Ba3Ca (space group C2/m), Hf substituting for Ca, 1 in 8 by r2SCAN → ΔE_sub 2.95 eV
yttrium uranium oxide Y₆UO₁₂ (space group R-3), S-on-O substitution (4-fold site), site fraction 1/24 by HSE06 (remark: doubtful: it includes the strain energy of another functional's geometry) → ΔE_sub 4.15 eV
AuAg₂In intermetallic (space group I4/mmm), Mg-on-Ag substitution, site fraction 1/18 by PET-OMat-S (machine-learned potential) → ΔE_sub -0.65 eV
Ti₃Sn intermetallic (space group Pm-3m), Zr-on-Sn substitution, site fraction 1/8 by r2SCAN-L (remark: doubtful: it includes the strain energy of another functional's geometry) → ΔE_sub 1.34 eV
HfSi₂ (hafnium disilicide) (space group C2/c), Ga-on-Si substitution (next to 4 Hf and 4 Si), site fraction 1/20 by vdW-DF2 (remark: doubtful: it includes the strain energy of another functional's geometry) → ΔE_sub -0.15 eV
palladium silver phosphide Pd₅AgP (space group P4/mmm), Pt-on-Ag substitution, site fraction 1/4 by PET-MAD-S 1.6 (machine-learned potential) → ΔE_sub 0.11 eV
Ti₂Pd₉Al intermetallic (space group P4/mmm), Sn-on-Al substitution, site fraction 1/4 by PET-OMat-S (machine-learned potential) → ΔE_sub 0.60 eV
S2 Sc3 Si1 (space group C2/m), Ti-on-Sc substitution (site 1 of 2), site fraction 1/15 by PBEsol → ΔE_sub 1.19 eV
palladium copper arsenide Pd₅CuAs (space group P4/mmm), Al-on-As substitution, site fraction 1/4 by BEEF-vdW (remark: doubtful: it includes the strain energy of another functional's geometry) → ΔE_sub -0.62 eV
hafnium germanide Hf₂Ge (space group I4/mcm), Cr-on-Hf substitution, site fraction 1/16 by r2SCAN+rVV10 → ΔE_sub 1.96 eV
Ca₃Mg₇In₄ intermetallic (space group P-1), Ba-on-Ca substitution (18-fold site), site fraction 1/6 by LDA (remark: doubtful: it includes the strain energy of another functional's geometry) → ΔE_sub -0.04 eV
Ba₂NH (barium nitride hydride) (space group P-3m1), S-on-N substitution, site fraction 1/9 by PBEsol → ΔE_sub -1.44 eV
Rh7Sn (space group Fm-3m), Si substituting for Sn, 1 in 4 by SevenNet-l3i5 (machine-learned potential) → ΔE_sub -0.80 eV
Y2CI2, Hf substituting for Y in a sheet, 1 in 14 by vdW-DF2 (remark: doubtful: it includes the strain energy of another functional's geometry) → ΔE_sub 0.80 eV
Br2 Cl2 Cu1 Rb2 (space group P2₁/c), Ag-on-Cu substitution, site fraction 1/4 by MACE-MPA-0 (machine-learned potential) → ΔE_sub 0.21 eV
ScFe6Ge4 (space group R-3m), Sb substituting for Ge (10-fold site), 1 in 16 by MACE-MPA-0 (machine-learned potential) (remark: not the ground state) → ΔE_sub 0.98 eV